At the PBEsol, with HSE06's band energies level, chalcopyrite AgGaS2 shows a share of electron resistivity from LA and TA phonon scattering (nearest 5%) of 5 %, an electron momentum scattering time of 58 fs, a mobility of electrons along the most favourable axis, calculated with full matrix elements of 510 cm²/(V s), a thermopower magnitude at an electron density of 10¹⁸ cm⁻³ from the same model of 250 uV/K, an electron density-of-states effective mass (HSE06) of 0.19 m0 and an in-plane (basal) mobility of electrons in a uniaxial crystal of 490 cm²/(V s).
According to HSE06 hybrid DFT, FeTi2O5 [Cmcm] has a highest Γ-point phonon frequency without LO–TO splitting (HSE06) of 778 cm-1, an IR intensity of the strongest mode (HSE06) of 2774 km/mol per formula unit, a total IR intensity per unit volume (HSE06) of 126.36 km/mol per Å³, a HSE06 intensity of the strongest IR band as a share of the total IR intensity of 24 % and a HSE06 frequency of the most intense IR mode of 380 cm-1.
At the derived from displacements and Berry phases for the dielectric response (r2SCAN+U) level, Sr2V3O9 [No. 9] shows an average frequency of the IR-active modes of 131 cm-1.
At the Boltzmann equation in r2SCAN level, CuGePS [No. 160] (remark: without scattering by electrons) shows a lattice thermal conductivity anisotropy ratio κ_max/κ_min at 300 K (BTE, r2SCAN) of 1.14, a smallest principal value of the lattice thermal conductivity tensor at 300 K from the Boltzmann transport equation with r²SCAN of 17.11 W/(m·K) and a r2SCAN direction-averaged lattice thermal conductivity κL at 300 K of 18.7 W/(m·K).
According to a model fitted to full electron-phonon transport (PBEsol, on bands fitted to HSE06's), ZnAlAsS [No. 160] has a maximum n-type power factor of 6.1 μW/(cm K²).
According to HSE06 hybrid DFT, La2ZnO4 [No. 62] has an average volume per atom of 17.2 Å^3/atom.
At the r2SCAN meta-GGA level, the (110) surface of CdBeO2 [I-42d] shows an ionization potential (IP) of 6.08 eV.
According to r2SCAN meta-GGA, a (100) slab of BaCuInF7 [No. 15] (remark: perhaps lowered by a distortion) has a surface energy per unit area of 0.55 J m-2.
According to r2SCAN meta-GGA, a (010) slab of Fe3Ni [No. 65] has an E_vac − EF of 4.71 eV.
At the r2SCAN meta-GGA level, a (101) slab of ordered ScIn0.5Al0.5 [No. 123] shows a surface energy per unit area of 1.35 J m-2.
At the r2SCAN meta-GGA level, Sr2FeTaO6 [No. 14] (remark: with a line 90% as strong at 185 cm⁻¹) shows a strongest IR peak wavenumber of 198 cm-1.
According to r2SCAN+rVV10, a (100) slab of chalcopyrite ZnGeP2 has a surface energy per unit area of 1.13 J m-2.
At the r2SCAN+D4 level, SbTe [P-3m1] shows a magnetic moment per atom of 0.00 μ_B/atom.
At the HSE06 hybrid DFT level, Cu3In2GaS6 [No. 5] shows a formation energy of -0.67 eV/atom.
According to r2SCAN meta-GGA, Ca4RhIn [No. 216] has a G of 16 GPa and an E of 41 GPa.
According to HSE06 hybrid DFT, InIr2O6 [P21/m] has a calculated electronic band gap of 0.63 eV.